Computed values

Ag diffusion in bulk Rh
functional: RPBE
remark: the same calculation in r2SCAN missed its lab check
migration barrier of the Ag_Rh–V_Rh complex: 1.70 eV